{"formula": "I2 Mn1", "sg": "No. 164", "xc": "r²SCAN+U+rVV10", "net moment [μB per atom]": 0.00}
{"formula": "Co1 H1 O2", "sg": "No. 31", "xc": "r²SCAN+U", "net moment [μB per atom]": 0.00}
{"formula": "Ca1 Mn1 O6 Te1", "sg": "No. 149", "xc": "DFT (r2SCAN)", "net moment [μB per atom]": 0.00}
{"formula": "SbBO3", "sg": "Pbcm", "xc": "r²SCAN+rVV10", "net moment [μB per atom]": 0.00}
{"formula": "B4 Mn1 U1", "sg": "No. 55", "xc": "DFT (r2SCAN)", "net moment [μB per atom]": 0.00}
{"formula": "LuCoTe", "sg": "F-43m", "xc": "DFT (r2SCAN)", "net moment [μB per atom]": 0.00}
{"formula": "Cs1 Nb2 Ru1 S3", "sg": "No. 6", "xc": "r²SCAN+rVV10", "net moment [μB per atom]": 0.00}
{"formula": "B1 F5 Pd1", "sg": "No. 4", "xc": "DFT (r2SCAN)", "net moment [μB per atom]": 0.00}
{"formula": "Ag1 Lu2 Na1 Te4", "sg": "No. 160", "xc": "hybrid DFT (HSE06)", "net moment [μB per atom]": 0.00}
{"formula": "Al2 F9 Na3", "sg": "No. 166", "xc": "DFT (r2SCAN)", "net moment [μB per atom]": 0.00}
{"formula": "C1 Cr1 Rh6 Zn1", "sg": "No. 216", "xc": "DFT (PBE)", "net moment [μB per atom]": 0.21}
{"formula": "HgNO3", "sg": "C2/m", "xc": "r²SCAN+rVV10", "net moment [μB per atom]": 0.00}
{"formula": "EuAlH5", "sg": "Immm", "xc": "DFT (r2SCAN)", "net moment [μB per atom]": 1.00}
{"formula": "Cu1 O5 Sr4", "sg": "No. 63", "xc": "DFT (r2SCAN)", "net moment [μB per atom]": 0.00}
{"formula": "Co1 K2 O7 V2", "sg": "No. 113", "xc": "r²SCAN+U", "remark": "the magnetic order is undecided", "net moment [μB per atom]": 0.25}
{"formula": "Rb2LiAgTe2", "sg": "P-4m2", "xc": "DFT (PBE)", "net moment [μB per atom]": 0.00}
{"formula": "O2 Ru1", "sg": "No. 136", "xc": "DFT (r2SCAN)", "net moment [μB per atom]": 0.00}
{"formula": "Cs2 Hg1 Sn1", "sg": "No. 194", "xc": "DFT (r2SCAN)", "net moment [μB per atom]": 0.00}
{"formula": "H1 Na1 Se1", "sg": "No. 9", "xc": "DFT (r2SCAN)", "net moment [μB per atom]": 0.00}
{"formula": "F7 Fe1 Mn1 Na1", "sg": "No. 74", "xc": "r²SCAN+U", "net moment [μB per atom]": 0.10}
{"formula": "Cr1 Cu1 S2", "sg": "No. 160", "xc": "DFT (PBE)", "net moment [μB per atom]": 0.00}
{"formula": "Al8 Li3 Ti5", "sg": "No. 123", "xc": "DFT (r2SCAN)", "net moment [μB per atom]": 0.00}
{"formula": "As2 O3", "sg": "No. 114", "xc": "DFT (PBE)", "net moment [μB per atom]": 0.00}
{"formula": "Mn2 Ni3 Sb2", "sg": "No. 224", "xc": "DFT (r2SCAN)", "net moment [μB per atom]": 1.19}
{"formula": "Au1 K1 Te1", "sg": "No. 194", "xc": "r²SCAN+rVV10", "net moment [μB per atom]": 0.00}
{"formula": "RbSbO3", "sg": "R-3", "xc": "DFT (r2SCAN)", "net moment [μB per atom]": 0.00}
{"formula": "Rb2KAg2Cl5", "sg": "Immm", "xc": "r²SCAN+rVV10", "net moment [μB per atom]": 0.00}
{"formula": "Cl3 Cs1 Nb1", "sg": "No. 194", "xc": "DFT (PBE)", "net moment [μB per atom]": 0.00}
{"formula": "Li2 Mg1 Se4 Si1", "sg": "No. 112", "xc": "r²SCAN+rVV10", "net moment [μB per atom]": 0.00}
{"formula": "hulsite (Fe3O2(BO3))", "xc": "DFT (r2SCAN)", "net moment [μB per atom]": 0.48}
{"formula": "Br4 Fe2 O1", "sg": "No. 12", "xc": "r²SCAN+rVV10", "net moment [μB per atom]": 0.00}
{"formula": "LuScOs2", "sg": "Fm-3m", "xc": "DFT (r2SCAN)", "net moment [μB per atom]": 0.00}